According to HISS, a defect pair of C replacing O and interstitial H in monoclinic hafnium oxide in P21/c, #14 (O site with 3 Hf ligands, mean bond length 2.08 Å, net spin moment 0 μB when the charge is +3 and 1 μB when it is +2, metastable geometry at charge +3) (remark: it has rearranged away from the named sites; one charge is never the lowest (negative U); such values missed their lab check) has an optical ionization energy (vertical) for electron detrapping from charge +2 of 6.00 eV.